DFT results

Within DFT-PBEsol, the (110) surface of Mn<sub>8</sub>Si (I4/mmm) (10.4 Å film) (remark: doubtful) is found to have a density of states within about 0.2 eV of the Fermi level of 1.153 states/eV per atom, a spin polarisation near the Fermi level of -6.39 % and a largest spin moment on one atom of 2.641 μB.
Within hybrid DFT (HSE06), a Ga dopant on a Zn site (site 1 of 2) in Ag<sub>6</sub>Zn<sub>6</sub>Sn (C2/m) (1 in 12) is found to have a substitution energy of 0.07 eV.
Pb<sub>4</sub>SnSSe<sub>4</sub> (C2/m) was studied in rev-vdW-DF2 (remark: doubtful: the gap is so narrow that the bands may be crossed or inverted), where its computed smallest direct gap equals 0.138 eV.
A Re dopant on a Ni site in L12 Ni<sub>3</sub>Fe (1 in 24) was studied in optB88-vdW (remark: doubtful), where its net spin moment of the cell equals 35.38 μB.
A Sb dopant on a Zn site in chalcopyrite zinc silicon arsenide (I-42d) (1 in 16) was studied in SOGGA (remark: doubtful: it includes the strain energy of another functional's geometry), where its substitution energy equals 2.89 eV.
A neutral Se vacancy (site 2 of 5) in Pb7SSe5Te (Cm) (42-atom cell, from the pure elements) was studied in hybrid DFT (HSE06) (remark: doubtful: it includes the strain energy of another functional's geometry), where its formation energy equals 2.43 eV.
Neutral Mn on the Pt site (site 3 of 5) in MnPt<sub>14</sub>Pd (P4/mmm) (32-atom cell) was studied in DFT (r2SCAN), where its density of states within about 0.4 eV of the Fermi level equals 1.199 states/eV per atom, its spin polarisation near the Fermi level equals 6.47 %, its net spin moment of the cell equals 14.86 μB and its largest spin moment on one atom equals 4.186 μB.
A Te dopant on an I site (site 2 of 2) in Na<sub>5</sub>BrI<sub>4</sub> (I4/mmm) (1 in 12) was studied in GAM, where its net spin moment of the cell equals 1 μB and its largest spin moment on one atom equals 0.392 μB.
ScZnCrO<sub>4</sub> (Imma) was studied in optB88-vdW, where its largest spin moment on one atom equals 2.686 μB.
A neutral Fe-site vacancy (next to 4 Fe and 4 Si) in triiron silicide (P4/mmm) (32-atom cell) was studied in DFT (r2SCAN), where its density of states within about 0.4 eV of the Fermi level equals 0.758 states/eV per atom, its spin polarisation near the Fermi level equals -26.19 %, its net spin moment of the cell equals 47.93 μB and its largest spin moment on one atom equals 2.658 μB.
Within DFT (r2SCAN), a Sr dopant on a Ca site in Ca<sub>2</sub>CoTeO<sub>6</sub> (P2<sub>1</sub>/c) (1 in 8) is found to have a substitution energy of 0.28 eV.
A thin (100)-oriented layer of PdZrAs<sub>2</sub> (about 8 Å thick (on the ordered crystal's own axes), with Zn for the outermost Pd) was studied in DFT-PBEsol (remark: doubtful), where its work function equals 4.56 eV.
Within r²SCAN+rVV10, a neutral Ga-site vacancy (next to 1 In, 2 Se and 1 Te) in a sheet of In<sub>2</sub>GaTeSe<sub>2</sub> (36-atom cell) (remark: doubtful: the moment doesn't fit the electron count, so bands are partly filled on this k-mesh) is found to have a net spin moment of the cell of 0.500 μB and a largest spin moment on one atom of 0.075 μB.
Within hybrid DFT (HSE06), Cd<sub>3</sub>SeTe<sub>2</sub> (Cm) is found to have a computed widest gap near the Fermi level of 1.348 eV and a computed gap between filled and empty levels of 1.348 eV.
Within hybrid DFT (HSE06), the (110) surface of full-Heusler Ba<sub>2</sub>AuSb (14.3 Å film) is found to have a computed smallest direct gap of 0.977 eV.
Within HLE16, a 2D slab of mercury selenide (Pnma) (2 layers) is found to have an ionization energy of 6.77 eV. In the lab, HgSe (F-43m) shows an ionisation energy of 5.8 eV (photoelectric threshold).